compound	symmetry	case	functional	result
CaZn₃O₄	Cm	-	r2SCAN with HSE06 band edges	p type limit above valence band 0.88 eV; n type limit below conduction band -1.22 eV
Ba4InO	Cmcm	(010) surface, ending in 2 Ba over In	r2SCAN+rVV10	outer atoms move out from slab middle (Ba) 0.08 Å